Simulation summary

compound	symmetry	method	remark	energy of mixing from MgYZn and InYZn in the P-62m structure [meV/atom]
MgIn2Y3Zn3	Amm2	OFR2	doubtful: it includes the strain energy of another functional's geometry	-29.13